Simulation summary

InGaZnO₄ in the amorphous phase, O atom (bonded to 1 In, 1 Ga and 1 Zn; 2.83 Å from the defect) at interstitial H (charge +1; as a hydroxyl; nearest metals Ga at 2.3 Å, Ga at 2.4 Å, Zn at 2.6 Å, Zn at 2.6 Å and Ga at 2.9 Å) by HSE06 on r2SCAN geometries (remark: such values missed their lab check; a learned potential made the glass) => oxygen-17 quadrupolar coupling C_Q 4.19 MHz